DFT results

formula; symmetry; system; theory; mean change in bond length on relaxing from the ideal cut [%]; largest distance between nuclei across the wire [Å]
trigonal Pd2Al3; P-3m1; free-standing 0.98 nm diameter [2-1-10] nanowire, 20 atoms/cell, cell formula Al12Pd8; r2SCAN; -1.1; 9.3